With PBE, we obtain for C15 ScAl2 in #227 a calculated band gap of 0.00 eV. Experiment gives it a band gap of 0 eV (C15 (Cu2Mg type), a metal, no gap).